Calculated properties

Q: What does MACE-MPA-0 (machine-learned potential) give for Zr$_2$Ta$_2$FeCo (P42$_1$2) (1/1 SL)?
A: The bulk modulus B$_0$ is 170 GPa.

Q: What does PET-OMat-S (machine-learned potential) give for LuScNAs (P2/m) (1 + 1 superlattice)?
A: The bulk modulus B$_0$ is 118 GPa.

Task: estimate the HSE06 result for CsRbCd$_2$Sb$_2$ (P4mm).
Answer: bulk modulus B$_0$ 18 GPa

Task: estimate the SevenNet-l3i5 (machine-learned potential) result for SrAuSi (P-6m2).
Answer: bulk modulus B$_0$ 60 GPa

Q: What does PET-OMAD-S (machine-learned potential) give for CsPbAs (R3m)?
A: The bulk modulus B$_0$ is 23 GPa.

Q: What does PET-MAD-S 1.6 (machine-learned potential) give for Sr2Pt4SnGeSi2 (P-4m2) (1 + 1 superlattice)?
A: The bulk modulus B$_0$ is 112 GPa.

Task: estimate the PET-MAD-S 1.6 (machine-learned potential) result for TaNbWAl (P4/mmm) (2 + 2 superlattice).
Answer: bulk modulus B$_0$ 168 GPa

Q: What does PET-MAD-S 1.6 (machine-learned potential) give for V$_3$Mo$_3$Sn$_2$ (R32) (1/1 SL)?
A: The bulk modulus B$_0$ is 177 GPa.

Q: What does HSE06 give for SrLiP (P-6m2)?
A: The bulk modulus B$_0$ is 46 GPa.

Task: estimate the PET-OMAD-S (machine-learned potential) result for NaAgCdSeS (P3m1) (1/1 SL).
Answer: bulk modulus B$_0$ 37 GPa

Q: What does PET-OMat-S (machine-learned potential) give for LaMn$_2$ (Fd-3m) (remark: not the ground state)?
A: The bulk modulus B$_0$ is 43 GPa.

Q: What does MACE-MPA-0 (machine-learned potential) give for RhAl2Cu2 (P4/n) (2 + 2 superlattice)?
A: The bulk modulus B$_0$ is 136 GPa.

Q: What does PET-OMat-S (machine-learned potential) give for Y2MnRh2 (Immm)?
A: The bulk modulus B$_0$ is 87 GPa.

Task: estimate the PBEsol result for ordered In$_{0.5}$Ga$_{0.5}$P (P3m1) (2/2 SL).
Answer: bulk modulus B$_0$ 73 GPa

Task: estimate the PET-MAD-S 1.6 (machine-learned potential) result for Cd$_3$MgSe$_2$S$_2$ (R3m) (2/2 SL).
Answer: bulk modulus B$_0$ 54 GPa

Task: estimate the MACE-MPA-0 (machine-learned potential) result for YbPtPb$_2$ (P4/mmm).
Answer: bulk modulus B$_0$ 55 GPa